{"compound": "Nb4AlC2As", "space_group": "P-6m2, no. 187", "method": "r²SCAN", "partial DOS of Nb 4d states at E_F per eV and Nb atom": 0.58, "partial DOS of Al 3p states at E_F per eV and Al atom": 0.16, "partial DOS of C 2p states at E_F per eV and C atom": 0.089, "partial DOS of As 4s states at E_F per eV and As atom": 0.051, "partial DOS of As 4p states at E_F per eV and As atom": 0.11}
{"compound": "Ta2NiSi2", "space_group": "C2/m", "method": "r²SCAN", "partial DOS of Ta 5d states at E_F per eV and Ta atom": 0.23, "partial DOS of Ni 3d states at E_F per eV and Ni atom": 0.11, "partial DOS of Si 3p states at E_F per eV and Si atom": 0.033}
{"compound": "LaPtAu", "space_group": "C2/m, no. 12", "method": "r²SCAN", "partial DOS of La 5d states at E_F per eV and La atom": 0.76, "partial DOS of La 4f states at E_F per eV and La atom": 0.076, "partial DOS of Pt 5d states at E_F per eV and Pt atom": 0.21, "partial DOS of Au 5d states at E_F per eV and Au atom": 0.054}
{"compound": "SrRuGa6", "space_group": "P4/mmm", "method": "r²SCAN", "partial DOS of Sr 4d states at E_F per eV and Sr atom": 0.27, "partial DOS of Ru 4d states at E_F per eV and Ru atom": 0.98, "partial DOS of Ga 4s states at E_F per eV and Ga atom": 0.034, "partial DOS of Ga 4p states at E_F per eV and Ga atom": 0.27}
{"compound": "Au2AlSn", "space_group": "R-3m, no. 166", "method": "r²SCAN", "partial DOS of Au 5d states at E_F per eV and Au atom": 0.071, "partial DOS of Al 3p states at E_F per eV and Al atom": 0.30, "partial DOS of Sn 5s states at E_F per eV and Sn atom": 0.069, "partial DOS of Sn 5p states at E_F per eV and Sn atom": 0.47}
{"compound": "Zr3Ir2CuZn2Al", "space_group": "Amm2, no. 38", "method": "r²SCAN", "partial DOS of Zr 4d states at E_F per eV and Zr atom": 0.77, "partial DOS of Ir 5d states at E_F per eV and Ir atom": 0.43, "partial DOS of Cu 3d states at E_F per eV and Cu atom": 0.077, "partial DOS of Zn 3d states at E_F per eV and Zn atom": 0.011, "partial DOS of Al 3p states at E_F per eV and Al atom": 0.54}
{"compound": "PdSn3", "space_group": "Cmcm, no. 63", "method": "r²SCAN", "partial DOS of Pd 4d states at E_F per eV and Pd atom": 0.23, "partial DOS of Sn 5s states at E_F per eV and Sn atom": 0.10, "partial DOS of Sn 5p states at E_F per eV and Sn atom": 0.37}
{"compound": "Hf2MoAg", "space_group": "P4/mmm", "method": "r²SCAN", "partial DOS of Hf 5d states at E_F per eV and Hf atom": 0.71, "partial DOS of Mo 4d states at E_F per eV and Mo atom": 0.81, "partial DOS of Ag 4d states at E_F per eV and Ag atom": 0.079}
{"compound": "Ta5Cr4Al", "space_group": "P4/mmm, no. 123", "method": "r²SCAN", "partial DOS of Ta 5d states at E_F per eV and Ta atom": 0.32, "partial DOS of Cr 3d states at E_F per eV and Cr atom": 0.67, "partial DOS of Al 3p states at E_F per eV and Al atom": 0.080}
{"compound": "Ti4NiGa3", "space_group": "Pmm2, no. 25", "method": "r²SCAN", "partial DOS of Ti 3d states at E_F per eV and Ti atom": 1.11, "partial DOS of Ni 3d states at E_F per eV and Ni atom": 0.52, "partial DOS of Ga 4s states at E_F per eV and Ga atom": 0.014, "partial DOS of Ga 4p states at E_F per eV and Ga atom": 0.17}
{"compound": "Ti4FeRu3", "space_group": "Pmmm, no. 47", "method": "r²SCAN", "partial DOS of Ti 3d states at E_F per eV and Ti atom": 0.25, "partial DOS of Fe 3d states at E_F per eV and Fe atom": 0.25, "partial DOS of Ru 4d states at E_F per eV and Ru atom": 0.10}
{"compound": "La3Si2", "space_group": "Immm, no. 71", "method": "r²SCAN", "partial DOS of La 5d states at E_F per eV and La atom": 0.91, "partial DOS of La 4f states at E_F per eV and La atom": 0.090, "partial DOS of Si 3p states at E_F per eV and Si atom": 0.14}
{"compound": "La5Au2In", "space_group": "I4/mcm", "method": "r²SCAN", "partial DOS of La 5d states at E_F per eV and La atom": 1.02, "partial DOS of La 4f states at E_F per eV and La atom": 0.13, "partial DOS of Au 5d states at E_F per eV and Au atom": 0.077, "partial DOS of In 5s states at E_F per eV and In atom": 0.053, "partial DOS of In 5p states at E_F per eV and In atom": 0.72}
{"compound": "La2Ni3RuP4", "space_group": "P-4m2, no. 115", "method": "r²SCAN", "partial DOS of La 5d states at E_F per eV and La atom": 0.28, "partial DOS of La 4f states at E_F per eV and La atom": 0.066, "partial DOS of Ni 3d states at E_F per eV and Ni atom": 0.30, "partial DOS of Ru 4d states at E_F per eV and Ru atom": 0.59, "partial DOS of P 3p states at E_F per eV and P atom": 0.18}
{"compound": "Ho8Rh5C12", "space_group": "C2/m, no. 12", "method": "r²SCAN", "partial DOS of Ho 5d states at E_F per eV and Ho atom": 0.21, "partial DOS of Rh 4d states at E_F per eV and Rh atom": 0.24, "partial DOS of C 2p states at E_F per eV and C atom": 0.11}
{"compound": "Ca3Zn6Ga5", "space_group": "Pmmn, no. 59", "method": "r²SCAN", "partial DOS of Ca 3d states at E_F per eV and Ca atom": 0.34, "partial DOS of Zn 3d states at E_F per eV and Zn atom": 0.010, "partial DOS of Ga 4s states at E_F per eV and Ga atom": 0.035, "partial DOS of Ga 4p states at E_F per eV and Ga atom": 0.38}
{"compound": "YMg2Ni", "space_group": "Cmcm, no. 63", "method": "r²SCAN", "partial DOS of Y 4d states at E_F per eV and Y atom": 0.97, "partial DOS of Ni 3d states at E_F per eV and Ni atom": 0.39}
{"compound": "BaRh2Ga", "space_group": "R-3m, no. 166", "method": "r²SCAN", "partial DOS of Ba 5d states at E_F per eV and Ba atom": 0.26, "partial DOS of Rh 4d states at E_F per eV and Rh atom": 1.09, "partial DOS of Ga 4s states at E_F per eV and Ga atom": 0.036, "partial DOS of Ga 4p states at E_F per eV and Ga atom": 0.45}
{"compound": "Sc3V2Si3", "space_group": "P63/mcm", "method": "r²SCAN", "partial DOS of Sc 3d states at E_F per eV and Sc atom": 0.37, "partial DOS of V 3d states at E_F per eV and V atom": 0.39, "partial DOS of Si 3p states at E_F per eV and Si atom": 0.072}
{"compound": "Ni2PuO6", "space_group": "Pnnm, no. 58", "method": "r²SCAN+U", "partial DOS of Ni 3d states at E_F per eV and Ni atom": 0.30, "partial DOS of Pu 6d states at E_F per eV and Pu atom": 0.015, "partial DOS of Pu 5f states at E_F per eV and Pu atom": 0.36, "partial DOS of O 2p states at E_F per eV and O atom": 0.27}
{"compound": "Ru5ZnSi4", "space_group": "P4/mmm, no. 123", "method": "r²SCAN", "partial DOS of Ru 4d states at E_F per eV and Ru atom": 0.44, "partial DOS of Zn 3d states at E_F per eV and Zn atom": 0.028, "partial DOS of Si 3p states at E_F per eV and Si atom": 0.093}
{"compound": "Sc4BiPTe2", "space_group": "P2/m, no. 10", "method": "r²SCAN", "partial DOS of Sc 3d states at E_F per eV and Sc atom": 0.90, "partial DOS of Bi 6s states at E_F per eV and Bi atom": 0.005, "partial DOS of Bi 6p states at E_F per eV and Bi atom": 0.081, "partial DOS of P 3p states at E_F per eV and P atom": 0.044, "partial DOS of Te 5s states at E_F per eV and Te atom": 0.004, "partial DOS of Te 5p states at E_F per eV and Te atom": 0.082}
{"compound": "Ir4InSn6", "space_group": "I-42m", "method": "r²SCAN", "partial DOS of Ir 5d states at E_F per eV and Ir atom": 0.29, "partial DOS of In 5s states at E_F per eV and In atom": 0.22, "partial DOS of In 5p states at E_F per eV and In atom": 0.23, "partial DOS of Sn 5s states at E_F per eV and Sn atom": 0.042, "partial DOS of Sn 5p states at E_F per eV and Sn atom": 0.17}
{"compound": "Hf4PTe5", "space_group": "C2/m, no. 12", "method": "r²SCAN+rVV10", "partial DOS of Hf 5d states at E_F per eV and Hf atom": 0.45, "partial DOS of P 3p states at E_F per eV and P atom": 0.022, "partial DOS of Te 5s states at E_F per eV and Te atom": 0.004, "partial DOS of Te 5p states at E_F per eV and Te atom": 0.14}